Zn3WN4 in I-42m
functional: GGA-PBEsol
remark: doubtful
mean electron mass: 0.64 electron masses

CaMg2Al6C6 in P-31m
functional: GGA-PBEsol
mean electron mass: 0.42 electron masses